formula  method  remark  result
fluorite-type CaF2(111)–Ni(001) interface  r2SCAN+rVV10  -  interface spacing 2.15 Å
film of hexagonal C(0001) on AgCd2GaS4(100)  r2SCAN+rVV10  -  smallest cross-interface atomic separation 3.19 Å; dipole-induced potential shift at the interface -0.30 eV
interface between La and ZnTe(001)  r2SCAN  -  interface energy per unit area -3.18 J/m2
interface between ErS and GaN(10-10)  r2SCAN  -  interface energy per unit area 0.25 J/m2
interface between NbC and InGaAs2(001)  r2SCAN  -  interface energy per unit area 1.00 J/m2
Bi(0001)/GaSe(0001) (P63/mmc) interface  r2SCAN+rVV10 with HSE06 band edges  this method failed a lab check: a barrier's change between two metals on one substrate  E_c − E_F at the interface 0.20 eV; E_F − E_v at the interface 1.60 eV
film of CdZnTe2(001) [zincblende (100)] on HgCdTe2(001) [zincblende (100)], coincidence cell 2  r2SCAN+rVV10  -  reversible work per unit area to separate the interface into two free surfaces 1.41 J/m2; min. cross-interface atomic distance 2.81 Å; dipole-induced energy shift at the interface 0.08 eV
film of MoP(10-11) on NbFeSb(110)  r2SCAN+rVV10  this method failed a lab check: work of separation  work per unit area to separate the interface into two free surfaces 3.29 J/m2
rock salt-type SrO(110)–Pt3Sn(111) interface  r2SCAN+rVV10  this method failed a lab check: a work of adhesion's change between two substrates  reversible work per unit area to separate the interface into two free surfaces 1.81 J/m2; min(W_sep, 2γ_metal) 1.81 J/m2; contact angle θ 86 deg
film of Cr3Si(110) on YF3(010)  r2SCAN+rVV10  -  smallest cross-interface atomic separation 1.96 Å; dipole-induced potential shift at the interface 1.00 eV
vertical WTeS/PtSeS heterostructure of monolayers  r2SCAN+rVV10  -  interface binding energy 16.19 meV/Å^2; interlayer separation 3.305 Å; interface dipole (ID) -0.033 eV
Fm-3m ScS(100) on P63/mmc Ti3AlC2(0001)  r2SCAN+rVV10  -  work per unit area to separate the interface into two free surfaces 2.51 J/m2; smallest cross-interface atomic separation 2.56 Å; Φ(ScS) − Φ(Ti3AlC2) -2.03 eV